Simulation summary

| compound | space group | system | functional | remark | initial-state P 2p binding-energy shift from the perfect crystal (mean over 4 atoms 2.3 Å from the defect's centre) [eV] | initial-state Ga 2p binding-energy shift from the perfect crystal (mean over 12 atoms 3.8 Å from the defect's centre) [eV] |
|---|---|---|---|---|---|---|
| zinc-blende GaP | F-43m | Cu on Ga's site, charge -2 | DFT (r2SCAN) | such values missed their lab check, which had only other elements; one k-point can split like atoms by about 0.3 eV | -1.07 | -0.69 |